Relaxed structures from a DFT study of As on Al's site at the intrinsic stacking fault on (111) in AlN (F-43m)

They can include metastable forms, forms that only their symmetry keeps from distorting, and reference structures, such as a clean host or a free molecule. Many lattices were held, and may come from another functional. Learned potentials proposed many of the starting structures, and made any amorphous part.

A periodic cell with the fault and a point defect at one site (131 Al, 1 As and 132 N atoms), relaxed in r2SCAN:
264
Lattice="9.2651 -5.3492 0 0 10.6984 0 0 0 27.6933" pbc="T T T"
Al 4.644 -2.68 0.024
Al 7.733 -2.681 0.026
Al 0.01 -0.006 0.025
Al 3.099 -0.006 0.025
Al 6.187 -0.006 0.024
Al 1.555 2.669 0.025
Al 4.642 2.669 0.024
Al 7.73 2.669 0.023
Al 0.01 5.345 0.023
Al 3.098 5.345 0.023
Al 6.186 5.343 0.023
Al 1.554 8.019 0.024
N 4.639 -2.677 1.916
N 7.728 -2.677 1.917
N 0.006 -0.003 1.916
N 3.094 -0.002 1.917
N 6.183 -0.003 1.916
N 1.55 2.673 1.916
N 4.638 2.672 1.916
N 7.726 2.672 1.915
N 0.006 5.347 1.915
N 3.094 5.348 1.915
N 6.182 5.347 1.915
N 1.55 8.022 1.916
Al 6.183 -3.568 2.542
Al 1.549 -0.893 2.544
Al 4.638 -0.893 2.544
Al 7.727 -0.894 2.542
Al 0.006 1.781 2.544
Al 3.094 1.781 2.544
Al 6.182 1.781 2.543
Al 1.55 4.456 2.543
Al 4.638 4.456 2.542
Al 7.726 4.455 2.542
Al 0.005 7.131 2.542
Al 3.094 7.131 2.543
N 6.179 -3.566 4.433
N 1.546 -0.891 4.435
N 4.634 -0.891 4.435
N 7.723 -0.892 4.433
N 0.002 1.783 4.435
N 3.09 1.784 4.435
N 6.178 1.783 4.434
N 1.546 4.459 4.434
N 4.634 4.458 4.434
N 7.722 4.457 4.434
N 0.002 7.133 4.434
N 3.09 7.134 4.434
Al 7.723 -4.458 5.06
Al 3.089 -1.782 5.062
Al 6.178 -1.782 5.06
Al 1.546 0.892 5.062
Al 4.633 0.892 5.062
Al 7.722 0.892 5.06
Al 0.002 3.567 5.06
Al 3.09 3.567 5.062
Al 6.177 3.566 5.061
Al 1.546 6.242 5.061
Al 4.634 6.242 5.06
Al 0.001 8.915 5.061
N 7.719 -4.457 6.951
N 3.085 -1.78 6.954
N 6.174 -1.781 6.95
N 9.264 -1.781 6.951
N 1.542 0.893 6.954
N 4.628 0.894 6.954
N 7.718 0.892 6.95
N 3.087 3.569 6.953
N 6.173 3.567 6.952
N 9.262 3.567 6.953
N 1.543 6.244 6.953
N 4.631 6.244 6.95
Al 9.263 -5.348 7.578
Al 4.629 -2.671 7.577
Al 7.719 -2.673 7.575
Al 3.085 0.003 7.583
Al 6.172 0.002 7.577
Al 9.263 0.003 7.577
Al 1.543 2.677 7.578
Al 4.629 2.677 7.582
Al 7.717 2.674 7.577
Al 3.088 5.353 7.578
Al 6.174 5.351 7.577
Al 1.541 8.027 7.582
N 4.623 -2.668 9.467
N 7.715 -2.671 9.464
N 3.08 0.004 9.477
N 6.166 0.005 9.467
N 9.26 0.004 9.468
N 1.54 2.678 9.47
N 4.624 2.678 9.476
N 7.714 2.672 9.468
N 3.087 5.357 9.468
N 6.171 5.352 9.467
N 9.259 5.351 9.47
N 1.537 8.029 9.476
Al 6.167 -3.56 10.088
Al 9.258 -3.563 10.092
Al 1.537 -0.887 10.106
Al 4.626 -0.888 10.101
Al 7.711 -0.886 10.088
Al 3.08 1.787 10.106
Al 6.169 1.785 10.1
Al 9.258 1.785 10.101
Al 1.543 4.465 10.089
Al 4.627 4.463 10.101
Al 7.714 4.455 10.089
Al 3.082 7.138 10.1
N 9.25 -3.559 11.984
N 1.533 -0.883 12.003
N 4.623 -0.887 11.995
N 7.702 -0.88 11.973
N 3.074 1.787 12.003
N 6.163 1.786 11.993
N 9.255 1.787 11.995
N 7.71 4.449 11.976
N 1.545 4.47 11.976
N 4.623 4.463 11.994
N 3.078 7.141 11.994
N 6.157 7.141 11.973
Al 3.081 -1.777 12.623
Al 6.17 -1.78 12.618
Al 9.254 -1.759 12.583
Al 1.524 0.902 12.629
Al 4.623 0.894 12.623
Al 7.708 0.895 12.621
Al 3.078 3.573 12.621
Al 6.166 3.569 12.62
Al 9.252 3.57 12.621
Al 1.535 6.247 12.62
Al 4.622 6.248 12.621
Al 7.693 6.236 12.583
N 9.256 -1.728 14.437
N 7.667 6.219 14.437
N 3.08 -1.774 14.51
N 6.17 -1.781 14.505
N 1.505 0.913 14.529
N 4.619 0.892 14.51
N 7.706 0.904 14.503
N 3.075 3.566 14.511
N 6.161 3.568 14.506
N 9.257 3.575 14.511
N 4.613 6.246 14.503
N 1.533 6.25 14.506
Al 9.166 -3.511 15.046
Al 1.535 -0.88 15.108
Al 4.63 -0.892 15.126
Al 7.714 -0.887 15.132
Al 3.073 1.783 15.108
Al 6.166 1.79 15.125
Al 9.251 1.788 15.121
Al 1.523 4.461 15.11
Al 4.62 4.465 15.121
Al 7.706 4.471 15.11
Al 3.076 7.136 15.125
Al 6.168 7.134 15.132
N 8.813 -3.308 16.785
N 4.633 -0.894 17.014
N 7.666 -0.793 17.016
N 3.157 1.766 17.021
N 6.172 1.814 17.013
N 9.26 1.803 17.011
N 1.522 4.448 17.004
N 4.611 4.45 17.011
N 7.716 4.478 17.004
N 3.057 7.119 17.013
N 6.062 7.128 17.016
N 1.591 9.756 17.022
Al 6.183 -1.789 17.616
Al 9.189 -1.737 17.595
Al 4.685 0.867 17.648
Al 7.709 0.939 17.637
Al 3.072 3.577 17.634
Al 6.169 3.584 17.625
Al 9.245 3.572 17.634
Al 1.523 6.235 17.625
Al 4.583 6.224 17.637
Al 7.64 6.28 17.595
Al 3.133 8.88 17.648
As 1.505 0.914 17.692
N 7.747 -4.47 19.512
N 6.201 -1.799 19.524
N 4.67 0.873 19.538
N 7.742 0.893 19.534
N 0.022 3.546 19.512
N 3.098 3.549 19.525
N 6.19 3.56 19.523
N 1.555 6.229 19.523
N 4.64 6.218 19.534
N 0.017 8.912 19.525
N 3.122 8.889 19.538
N 1.636 0.836 19.687
Al 7.744 -2.69 20.145
Al 0.016 5.335 20.15
Al 6.195 5.339 20.15
Al 3.176 -0.052 20.214
Al 6.214 -0.018 20.16
Al 1.564 2.678 20.182
Al 4.651 2.662 20.153
Al 7.734 2.671 20.159
Al 3.097 5.337 20.159
Al 1.563 8.011 20.153
Al 4.666 7.998 20.16
Al 0.005 10.676 20.183
N 7.743 -2.689 22.045
N 4.649 2.662 22.047
N 0.019 5.336 22.046
N 6.196 5.337 22.046
N 1.562 8.014 22.047
N 3.132 -0.026 22.093
N 6.202 -0.016 22.054
N 1.562 2.666 22.067
N 7.737 2.666 22.051
N 3.102 5.337 22.051
N 4.658 8.007 22.054
N 0.015 10.685 22.067
Al 1.567 -0.905 22.687
Al 4.67 -0.914 22.7
Al 7.745 -0.907 22.678
Al 0.016 1.772 22.687
Al 3.11 1.768 22.686
Al 6.194 1.77 22.677
Al 4.649 4.447 22.674
Al 7.734 4.445 22.686
Al 1.56 4.45 22.686
Al 0.017 7.121 22.674
Al 3.107 7.122 22.677
Al 6.201 7.117 22.678
N 6.195 -3.577 24.571
N 4.655 -0.905 24.586
N 7.739 -0.903 24.571
N 0.015 1.774 24.576
N 3.104 1.774 24.577
N 6.19 1.773 24.569
N 4.647 4.449 24.568
N 7.733 4.447 24.575
N 1.559 4.451 24.575
N 0.014 7.123 24.568
N 3.103 7.125 24.569
N 1.559 9.797 24.577
Al 3.104 -1.792 25.202
Al 6.197 -1.796 25.204
Al 1.559 0.882 25.202
Al 4.648 0.881 25.202
Al 7.735 0.882 25.196
Al 0.016 3.557 25.201
Al 3.103 3.559 25.199
Al 6.188 3.556 25.198
Al 1.558 6.235 25.198
Al 4.647 6.232 25.196
Al 7.736 6.23 25.201
Al 0.013 8.906 25.199
N 7.732 -4.464 27.092
N 3.099 -1.789 27.092
N 6.19 -1.791 27.094
N 1.555 0.886 27.093
N 4.643 0.886 27.092
N 7.731 0.886 27.088
N 0.011 3.56 27.092
N 3.099 3.561 27.09
N 6.186 3.56 27.089
N 1.554 6.237 27.089
N 4.643 6.235 27.088
N 0.01 8.909 27.091

A periodic cell with the fault and a point defect at one site (131 Al, 1 As and 132 N atoms), relaxed in r2SCAN:
264
Lattice="9.2651 -5.3492 0 0 10.6984 0 0 0 27.6933" pbc="T T T"
Al 7.713 -2.68 0.021
Al 3.08 -0.006 0.021
Al 6.169 -0.006 0.02
Al 9.257 -0.004 0.019
Al 1.535 2.669 0.021
Al 4.622 2.668 0.023
Al 7.712 2.669 0.021
Al 3.08 5.344 0.02
Al 6.168 5.343 0.021
Al 9.257 5.344 0.022
Al 1.536 8.019 0.021
Al 4.625 8.018 0.019
N 7.717 -2.678 1.913
N 3.085 -0.003 1.913
N 6.173 -0.003 1.911
N 9.261 -0.002 1.911
N 1.54 2.672 1.913
N 4.628 2.671 1.913
N 7.717 2.672 1.912
N 3.084 5.347 1.911
N 6.173 5.346 1.912
N 9.261 5.346 1.914
N 1.541 8.021 1.913
N 4.629 8.02 1.911
Al 9.262 -3.569 2.54
Al 4.63 -0.895 2.539
Al 7.718 -0.894 2.539
Al 3.084 1.78 2.54
Al 6.173 1.78 2.539
Al 9.262 1.781 2.539
Al 1.541 4.456 2.539
Al 4.629 4.455 2.539
Al 7.717 4.455 2.54
Al 3.085 7.13 2.539
Al 6.174 7.129 2.539
Al 1.541 9.804 2.54
N 6.178 -3.567 4.431
N 1.546 -0.892 4.432
N 4.634 -0.893 4.431
N 7.722 -0.891 4.431
N 0.001 1.783 4.432
N 3.089 1.783 4.431
N 6.177 1.783 4.43
N 1.545 4.458 4.431
N 4.633 4.457 4.43
N 7.722 4.458 4.431
N 0.001 7.133 4.431
N 3.09 7.132 4.431
Al 7.723 -4.457 5.059
Al 3.09 -1.783 5.058
Al 6.179 -1.784 5.058
Al 1.546 0.892 5.059
Al 4.634 0.891 5.057
Al 7.722 0.892 5.057
Al 0.001 3.567 5.058
Al 3.089 3.566 5.057
Al 6.178 3.566 5.057
Al 1.545 6.242 5.058
Al 4.634 6.24 5.057
Al 0.002 8.916 5.059
N 3.095 -1.782 6.95
N 6.184 -1.782 6.949
N 4.638 0.893 6.948
N 7.726 0.895 6.947
N 0.006 3.57 6.95
N 3.093 3.569 6.948
N 6.183 3.569 6.947
N 1.55 6.245 6.949
N 4.639 6.241 6.947
N 7.729 -4.455 6.95
N 1.55 0.894 6.95
N 0.008 8.919 6.95
Al 4.64 -2.675 7.574
Al 7.729 -2.672 7.579
Al 0.008 0.003 7.58
Al 3.095 0.002 7.575
Al 6.184 0.002 7.573
Al 1.55 2.678 7.575
Al 4.639 2.677 7.571
Al 7.729 2.679 7.573
Al 0.005 5.354 7.574
Al 3.095 5.352 7.573
Al 6.185 5.352 7.573
Al 1.551 8.027 7.579
N 4.644 -2.676 9.464
N 7.734 -2.67 9.472
N 0.012 0.006 9.474
N 3.099 0.003 9.467
N 6.187 0.004 9.464
N 1.553 2.68 9.467
N 4.643 2.68 9.461
N 7.735 2.683 9.463
N 0.006 5.358 9.464
N 3.098 5.354 9.464
N 6.192 5.355 9.463
N 1.556 8.03 9.472
Al 6.189 -3.563 10.097
Al 1.556 -0.885 10.102
Al 4.644 -0.893 10.086
Al 7.731 -0.885 10.097
Al 0.013 1.788 10.102
Al 3.099 1.788 10.089
Al 6.192 1.791 10.084
Al 1.55 4.467 10.086
Al 4.648 4.465 10.084
Al 7.732 4.463 10.097
Al 0.011 7.14 10.097
Al 3.1 7.136 10.097
N 6.195 -3.561 11.99
N 1.559 -0.881 12
N 4.648 -0.898 11.972
N 7.735 -0.884 11.991
N 0.018 1.789 12
N 3.107 1.793 11.981
N 6.201 1.794 11.97
N 1.547 4.472 11.972
N 4.655 4.471 11.97
N 7.735 4.464 11.991
N 0.015 7.143 11.99
N 3.103 7.139 11.991
Al 7.735 -4.453 12.62
Al 3.105 -1.777 12.617
Al 6.192 -1.778 12.617
Al 1.569 0.904 12.625
Al 4.664 0.889 12.58
Al 7.736 0.901 12.618
Al 0.015 3.576 12.617
Al 3.103 3.593 12.58
Al 6.187 3.571 12.616
Al 1.557 6.249 12.617
Al 4.649 6.247 12.618
Al 0.012 8.923 12.62
N 4.691 0.872 14.433
N 3.101 3.624 14.433
N 7.739 -4.454 14.507
N 3.1 -1.771 14.508
N 6.196 -1.779 14.503
N 1.588 0.915 14.526
N 7.744 0.899 14.5
N 0.017 3.568 14.508
N 6.187 3.571 14.502
N 1.559 6.253 14.503
N 4.651 6.256 14.5
N 0.013 8.927 14.507
Al 3.192 1.841 15.042
Al 6.191 -3.557 15.122
Al 1.557 -0.877 15.105
Al 4.651 -0.875 15.106
Al 7.738 -0.882 15.117
Al 0.02 1.785 15.105
Al 6.189 1.787 15.129
Al 1.569 4.464 15.106
Al 4.643 4.465 15.129
Al 7.727 4.46 15.124
Al 0.016 7.138 15.122
Al 3.106 7.14 15.117
N 3.548 2.047 16.779
N 9.202 -3.583 17.019
N 6.185 -3.532 17.01
N 4.64 -0.868 17
N 7.747 -0.898 17.008
N 6.296 1.781 17.013
N 1.569 4.451 17
N 7.723 4.458 17.011
N 4.691 4.56 17.013
N 0.035 7.121 17.01
N 3.097 7.156 17.008
N 1.5 9.76 17.02
Al 3.111 -1.774 17.631
Al 6.188 -1.762 17.622
Al 4.716 0.934 17.591
Al 7.774 0.877 17.634
Al 9.223 3.533 17.645
Al 0.02 3.579 17.631
Al 3.168 3.615 17.591
Al 6.173 3.563 17.613
Al 1.569 6.238 17.622
Al 7.672 6.219 17.645
Al 4.648 6.292 17.634
As 1.587 0.916 17.691
N 6.165 -1.787 19.52
N 9.258 -1.797 19.522
N 4.608 0.882 19.508
N 7.716 0.871 19.531
N 3.069 3.548 19.508
N 9.234 3.542 19.535
N 6.155 3.553 19.521
N 1.536 6.231 19.52
N 4.613 6.245 19.531
N 7.685 6.224 19.535
N 3.074 8.915 19.522
N 1.453 0.838 19.681
Al 7.705 -2.685 20.149
Al 6.161 -0.008 20.146
Al 4.611 2.661 20.142
Al 3.075 5.337 20.146
Al 1.528 8.013 20.149
Al 3.086 -0.02 20.179
Al 9.259 -0.01 20.155
Al 1.526 2.681 20.179
Al 7.69 2.65 20.157
Al 6.141 5.333 20.157
Al 9.18 5.299 20.211
Al 4.622 8.022 20.155
N 7.707 -2.685 22.043
N 6.159 -0.011 22.043
N 9.253 -0.01 22.047
N 4.612 2.662 22.042
N 3.071 5.338 22.043
N 1.529 8.016 22.043
N 4.618 8.017 22.047
N 3.075 -0.011 22.064
N 1.529 2.667 22.063
N 7.698 2.66 22.051
N 6.153 5.335 22.051
N 9.224 5.325 22.089
Al 9.245 -3.58 22.683
Al 4.621 -0.902 22.683
Al 7.706 -0.901 22.671
Al 3.074 1.774 22.684
Al 6.155 1.77 22.675
Al 9.248 1.774 22.673
Al 4.611 4.444 22.675
Al 7.685 4.436 22.697
Al 1.53 4.452 22.683
Al 3.074 7.123 22.671
Al 6.162 7.121 22.673
Al 1.523 9.795 22.683
N 9.251 -3.574 24.574
N 4.622 -0.901 24.572
N 7.709 -0.899 24.564
N 3.075 1.775 24.573
N 6.161 1.773 24.568
N 9.252 1.776 24.566
N 4.617 4.447 24.568
N 7.7 4.445 24.582
N 1.531 4.452 24.572
N 3.076 7.124 24.564
N 6.165 7.123 24.566
N 1.531 9.797 24.574
Al 6.167 -1.792 25.195
Al 9.252 -1.79 25.196
Al 1.531 0.883 25.199
Al 4.619 0.882 25.198
Al 7.708 0.884 25.193
Al 3.074 3.558 25.198
Al 6.158 3.554 25.201
Al 9.251 3.558 25.198
Al 1.532 6.235 25.195
Al 4.62 6.232 25.193
Al 7.707 6.232 25.198
Al 3.077 8.906 25.196
N 6.169 -1.789 27.086
N 9.256 -1.788 27.087
N 1.535 0.886 27.089
N 4.623 0.885 27.088
N 7.712 0.886 27.085
N 3.079 3.56 27.088
N 6.165 3.559 27.09
N 9.256 3.56 27.089
N 1.536 6.236 27.086
N 4.624 6.235 27.085
N 7.712 6.235 27.089
N 3.08 8.909 27.087

A periodic cell with the fault and a point defect at one site (131 Al, 1 As and 132 N atoms), relaxed in r2SCAN:
264
Lattice="9.2651 -5.3492 0 0 10.6984 0 0 0 27.6933" pbc="T T T"
Al 9.257 -5.345 0.022
Al 4.627 -2.671 0.019
Al 7.715 -2.671 0.021
Al 3.081 0.004 0.022
Al 6.171 0.003 0.019
Al 9.258 0.005 0.02
Al 1.536 2.679 0.023
Al 4.623 2.677 0.023
Al 7.713 2.678 0.02
Al 3.081 5.354 0.021
Al 6.169 5.352 0.02
Al 1.537 8.03 0.023
N 9.261 -5.347 1.915
N 4.63 -2.673 1.912
N 7.717 -2.673 1.914
N 3.085 0.001 1.915
N 6.174 0.001 1.912
N 9.261 0.002 1.913
N 1.54 2.676 1.915
N 4.628 2.676 1.915
N 7.717 2.676 1.913
N 3.085 5.351 1.913
N 6.173 5.351 1.913
N 1.541 8.026 1.915
Al 6.174 -3.565 2.539
Al 9.262 -3.565 2.54
Al 1.541 -0.89 2.54
Al 4.63 -0.891 2.539
Al 7.718 -0.89 2.539
Al 3.085 1.784 2.54
Al 6.173 1.784 2.539
Al 9.262 1.785 2.539
Al 1.541 4.459 2.539
Al 4.629 4.459 2.539
Al 7.717 4.459 2.539
Al 3.086 7.134 2.539
N 6.177 -3.567 4.431
N 1.545 -0.892 4.432
N 4.633 -0.893 4.431
N 7.721 -0.892 4.431
N 0 1.782 4.432
N 3.089 1.782 4.432
N 6.177 1.782 4.431
N 1.544 4.457 4.431
N 4.632 4.457 4.431
N 7.721 4.457 4.431
N 0 7.132 4.431
N 3.089 7.132 4.431
Al 7.722 -4.458 5.057
Al 3.09 -1.784 5.057
Al 6.178 -1.784 5.057
Al 1.545 0.89 5.057
Al 4.634 0.89 5.057
Al 7.722 0.891 5.056
Al 0.001 3.565 5.057
Al 3.089 3.565 5.057
Al 6.177 3.565 5.056
Al 1.545 6.24 5.056
Al 4.633 6.24 5.056
Al 0.001 8.915 5.056
N 7.726 -4.46 6.949
N 3.094 -1.787 6.948
N 6.182 -1.787 6.95
N 1.549 0.888 6.949
N 4.638 0.888 6.948
N 7.725 0.889 6.947
N 0.004 3.562 6.949
N 3.092 3.562 6.948
N 6.181 3.564 6.947
N 1.548 6.237 6.947
N 4.636 6.237 6.947
N 0.005 8.913 6.948
Al 7.726 -2.678 7.577
Al 0.005 -0.003 7.574
Al 3.094 -0.004 7.572
Al 6.183 -0.004 7.574
Al 1.549 2.67 7.574
Al 4.638 2.671 7.572
Al 7.726 2.672 7.572
Al 0.004 5.345 7.572
Al 3.092 5.344 7.572
Al 6.182 5.347 7.572
Al 1.55 8.02 7.572
Al 4.638 8.019 7.574
N 7.731 -2.681 9.471
N 0.01 -0.005 9.466
N 3.099 -0.007 9.464
N 6.189 -0.006 9.466
N 1.553 2.668 9.466
N 4.644 2.669 9.463
N 7.732 2.672 9.463
N 0.006 5.342 9.462
N 3.096 5.34 9.463
N 6.186 5.346 9.462
N 1.554 8.016 9.463
N 4.643 8.014 9.466
Al 6.188 -3.573 10.098
Al 4.646 -0.9 10.085
Al 7.732 -0.899 10.098
Al 0.01 1.776 10.096
Al 3.1 1.777 10.087
Al 6.19 1.779 10.088
Al 1.549 4.452 10.088
Al 4.644 4.453 10.086
Al 7.728 4.455 10.088
Al 0.009 7.123 10.086
Al 3.098 7.122 10.089
Al 1.555 9.799 10.087
N 6.197 -3.576 11.994
N 4.652 -0.904 11.974
N 7.739 -0.905 11.994
N 0.018 1.772 11.992
N 3.107 1.777 11.98
N 6.198 1.776 11.979
N 1.549 4.452 11.979
N 4.651 4.454 11.975
N 7.727 4.455 11.979
N 0.012 7.117 11.975
N 3.104 7.116 11.98
N 1.558 9.793 11.98
Al 7.741 -4.467 12.623
Al 6.193 -1.793 12.618
Al 1.566 0.878 12.603
Al 4.656 0.88 12.594
Al 7.736 0.879 12.616
Al 0.018 3.552 12.623
Al 3.102 3.573 12.587
Al 6.188 3.557 12.612
Al 1.557 6.234 12.612
Al 4.65 6.232 12.616
Al 0.001 8.899 12.588
Al 3.11 8.9 12.595
N 7.761 -4.467 14.52
N 6.197 -1.795 14.502
N 1.59 0.865 14.49
N 4.664 0.876 14.469
N 7.738 0.868 14.501
N 0.027 3.535 14.52
N 9.249 3.539 14.455
N 3.103 3.593 14.454
N 6.186 3.554 14.499
N 1.559 6.238 14.499
N 4.661 6.237 14.501
N 3.117 8.895 14.469
Al 3.137 1.81 15.045
Al 1.545 9.751 15.045
Al 6.206 -3.575 15.123
Al 4.645 -0.899 15.101
Al 7.743 -0.914 15.123
Al 0.065 1.745 15.124
Al 6.194 1.768 15.118
Al 7.733 4.438 15.115
Al 1.567 4.456 15.114
Al 4.648 4.454 15.119
Al 0.01 7.12 15.119
Al 3.11 7.124 15.118
N 3.256 1.959 16.876
N 1.475 9.576 16.877
N 6.233 -3.567 17.011
N 4.631 -0.891 16.99
N 7.75 -0.94 17.011
N 9.251 1.728 17.006
N 6.205 1.764 17.006
N 7.722 4.438 17.003
N 1.562 4.466 17.003
N 4.673 4.498 17.006
N 3.118 7.117 17.006
N 0.137 1.703 17.062
Al 6.183 -1.787 17.623
Al 4.64 0.901 17.612
Al 7.724 0.852 17.628
Al 9.222 3.499 17.62
Al 0.05 3.557 17.647
Al 3.125 3.636 17.62
Al 6.177 3.554 17.621
Al 1.555 6.246 17.621
Al 7.754 6.201 17.647
Al 4.668 6.258 17.628
Al 3.084 8.904 17.612
As 1.771 0.76 17.736
N 3.06 -1.765 19.516
N 6.159 -1.773 19.518
N 9.249 -1.761 19.53
N 4.602 0.906 19.516
N 7.7 0.894 19.523
N 3.068 3.582 19.522
N 6.157 3.57 19.519
N 9.24 3.575 19.522
N 7.694 6.243 19.53
N 1.53 6.255 19.519
N 4.62 6.257 19.523
N 1.442 0.949 19.759
Al 4.612 -2.658 20.148
Al 7.705 -2.666 20.15
Al 6.151 0.009 20.148
Al 3.06 0.016 20.169
Al 9.248 0.021 20.153
Al 1.514 2.736 20.215
Al 4.61 2.685 20.151
Al 7.696 2.676 20.152
Al 9.196 5.343 20.216
Al 3.074 5.37 20.152
Al 6.15 5.353 20.153
Al 1.524 8.037 20.151
N 4.618 -2.663 22.043
N 7.709 -2.668 22.043
N 6.159 0.006 22.043
N 9.251 0.016 22.047
N 4.613 2.682 22.045
N 7.698 2.679 22.047
N 3.072 5.366 22.047
N 6.155 5.353 22.048
N 1.527 8.037 22.045
N 3.075 0.007 22.066
N 1.532 2.712 22.097
N 9.226 5.341 22.097
Al 9.251 -3.559 22.685
Al 4.619 -0.884 22.68
Al 7.707 -0.883 22.67
Al 3.071 1.794 22.688
Al 6.156 1.787 22.673
Al 9.248 1.797 22.675
Al 1.53 4.487 22.696
Al 4.611 4.465 22.675
Al 7.688 4.455 22.696
Al 3.074 7.148 22.673
Al 6.162 7.139 22.67
Al 1.526 9.815 22.687
N 9.252 -3.559 24.578
N 1.533 -0.886 24.579
N 4.624 -0.887 24.572
N 7.71 -0.885 24.565
N 3.077 1.79 24.579
N 6.162 1.787 24.567
N 9.252 1.793 24.568
N 1.532 4.475 24.583
N 4.617 4.463 24.568
N 7.699 4.459 24.583
N 3.077 7.142 24.567
N 6.165 7.138 24.565
Al 3.079 -1.776 25.198
Al 6.168 -1.778 25.194
Al 9.254 -1.775 25.198
Al 1.532 0.898 25.201
Al 4.621 0.896 25.198
Al 7.709 0.898 25.193
Al 3.074 3.574 25.2
Al 6.158 3.568 25.2
Al 9.251 3.574 25.199
Al 4.621 6.247 25.193
Al 7.708 6.246 25.198
Al 1.533 6.255 25.2
N 3.082 -1.779 27.09
N 6.171 -1.78 27.086
N 9.257 -1.778 27.09
N 1.536 0.896 27.092
N 4.625 0.894 27.09
N 7.714 0.896 27.086
N 3.08 3.571 27.091
N 6.166 3.568 27.091
N 9.257 3.57 27.091
N 1.537 6.249 27.091
N 4.625 6.245 27.086
N 7.712 6.244 27.09
